Compound & Case & Theory & Remark & Result \\
\hline
a free-standing (010) film of 6 cation layers cut from monoclinic (P21/c) HfO2 & with 1 × (O replaced by NH) on each face per 26 Å² cell & HSE06 on r²SCAN+rVV10 geometries & not checked against measurements; sensitive to the arrangement of H; the k-mesh can miss a band edge & electron affinity (from the bulk band edge, mean of both faces) 2.17 eV \\
freestanding (011)-oriented Hf$_{0.5}$Zr$_{0.5}$O$_2$ thin film 8 cation layers thick, cut from the ferroelectric orthorhombic Pca2_1 phase & P ∥ c, alternating Hf/Zr planes, 3 H$_2$O(ads) per face and 1 H⁺ moved (P+ face → P− face) per 37 Å² & one-shot HSE06 on r²SCAN+rVV10 orbitals and geometries & not checked against measurements; sensitive to the arrangement of H; the k-mesh can miss a band edge & electron affinity (from the bulk band edge, polarization's positive face) 1.49 eV; electron affinity (from the bulk band edge, polarization's negative face) 0.65 eV \\
freestanding ZrO$_2$ membrane with (110) faces and 4 cation layers, derived from the centrosymmetric Pbcn polymorph & reference cell for hkl: 5.0 × 5.6 × 5.2 Å, adsorbate loading per face: 2 H$_2$O per 39 Å² & one-shot HSE06 on r²SCAN+rVV10 orbitals and geometries & not checked against measurements; the Pbcn crystal isn't quite a minimum; it may have no barrier to the lower form; sensitive to the arrangement of H; only metastable; the k-mesh can miss a band edge & electron affinity (from the bulk band edge, mean of both faces) 1.35 eV \\
a free-standing (210) film of 11 cation layers cut from rock salt (Fm-3m) MgO & bare & HSE06 on r²SCAN+rVV10 geometries & not checked against measurements; the k-mesh can miss a band edge & electron affinity (from the bulk band edge, mean of both faces) -0.37 eV \\
a free-standing (100) film of 6 cation layers cut from θ (C2/m) Al2O3 & indexed on a 11.8 × 2.9 × 5.6 Å cell, 2×1 cell, with 2 × (O replaced by NH) on each face per 33 Å² cell & one-shot HSE06 on r²SCAN+rVV10 orbitals and geometries & not checked against measurements; sensitive to the arrangement of H; the k-mesh can miss a band edge & electron affinity (from the bulk band edge, mean of both faces) 0.08 eV \\
substrate-free ($\bar{2}$01) film of beta-Ga$_2$O$_3$ (C2/m) made up of 6 cationic layers & indices based on a 12.2 × 3.0 × 5.8 Å unit cell, +2% in-plane biaxial strain, no adsorbates & one-shot HSE06 on r²SCAN+rVV10 orbitals and geometries & not checked against measurements; the k-mesh can miss a band edge & electron affinity (from the bulk band edge, mean of both faces) 5.13 eV \\
4-cation-layer rutile (P42/mnm) SnO$_2$(101) slab in vacuum & clean surface & r²SCAN+rVV10 & not checked against measurements; the k-mesh can miss a band edge & electron affinity (from the bulk band edge, mean of both faces) 6.11 eV \\
(11$\bar{2}$0)-cut slab of B4 (wurtzite, P63mc) GaN with 10 cationic layers and vacuum on both sides & after adsorption of 1 NH$_3$ per 29 Å² on each of the two surfaces & r²SCAN+rVV10 & not checked against measurements; sensitive to the arrangement of H; the k-mesh can miss a band edge & electron affinity (from the bulk band edge, mean of both faces) 3.15 eV \\